{"formula": "Mo3TiC2N2", "sg": "P-6m2", "case": "neutral missing molybdenum atom (VMo) (next to 3 C and 3 N), 32-atom simulation cell", "xc": "r2SCAN meta-GGA", "mean outward shift of the defect site's first shell of neighbours [Å]": 0.058, "largest shift of a host atom [Å]": 0.376}
{"formula": "Ir3Sc3BGe2", "sg": "P31m", "case": "neutral boron self-interstitial (B_{i}), 27-atom supercell, referenced to the pure elements", "xc": "r2SCAN-L", "remark": "doubtful: it includes the strain energy of another functional's geometry", "defect formation energy [eV]": 0.7}
{"formula": "gallium aluminum phosphide Ga3Al2P5", "sg": "C2", "case": "phosphorus-site silicon (SiP) (site 3 of 3), sublattice concentration 1/15", "xc": "r2SCAN meta-GGA", "substitution energy [eV]": 2.4}
{"formula": "double perovskite ScCa2SbO6", "xc": "DFT (PBEsol)", "volume [Å³/atom]": 12}
{"formula": "Nb2Ta2CN3", "sg": "P-3m1", "case": "nitrogen-site oxygen (ON) (next to 6 Ta), 16.7% O substitution", "xc": "r2SCAN meta-GGA", "density of states within about 0.4 eV of the Fermi level [states/eV per atom]": 0.374}
{"formula": "tungsten chromium aluminum carbide WCr3Al2C2", "sg": "P3m1", "case": "(11-20) face, t_film = 5.7 Å", "xc": "HSE06 hybrid DFT", "computed band gap [eV]": 0.0}
{"formula": "CsK2CdF5", "sg": "Immm", "case": "neutral F vacancy (next to 1 Cd), 36-atom cell, from the pure elements", "xc": "r2SCAN+rVV10", "remark": "doubtful: it includes the strain energy of another functional's geometry", "defect formation energy [eV]": 5.7}
{"formula": "V2WSi6", "sg": "C222", "case": "(001) surface, 12.7 Å film", "xc": "DFT (PBEsol)", "work function [eV]": 4.2}